Calculated properties

We ran r2SCAN on Rh solute atom at the [001] symmetric tilt Σ5 (310) grain boundary in face-centred cubic Cu (0.81 nm² per solute atom) (remark: only its sign was checked against measurements) and found that its Rice-Wang change in the work of separation per solute atom (negative if embrittling) (solute at its most stable site on either fracture surface) is 0.29 eV and its change in the work of separation per area (solute at its most stable site on either fracture surface) is 0.06 J/m².
We ran PBEsol on Fe solute at the Σ19 (116)/[1-10] symmetrical tilt grain boundary of bcc Mo (0.61 nm² per solute atom) (remark: only its sign in r2SCAN was checked against measurements) and found that its Rice-Wang change in the work of separation per solute atom (negative if embrittling) (solute at its most stable site on either fracture surface) is 0.53 eV.
When tungsten at the coincidence-lattice interface of iridium (111) with the nitrogen-terminated (111) face of TiN (solute coverage 1 atom per 1.02 nm², 16:13 coincidence cell, 13.9° rotation, TiN strained 0.8% and 0.8%) is calculated with RPBE (remark: the same calculation in r2SCAN missed its lab check; an idealized interface, with no sites tried inside the TiN), the Rice-Wang change in the work of separation per solute atom (negative if embrittling) (solute on the TiN fracture surface) is 1.31 eV.